Calculated properties

## a free-standing (111) film of 5 cation layers cut from polar orthorhombic (Pca21) Hf0.5Zr0.5O2, polar axis c, Hf and Zr in alternate planes, with 1 × (O²⁻ added on the positive face and O²⁻ taken off on the negative face) per 45 Å² cell
one-shot HSE06 on r²SCAN+rVV10 orbitals and geometries results
remark: this method missed its lab check; the k-mesh can miss a band edge
ionisation energy (from the bulk band edge, polarization's positive face): 7.06 eV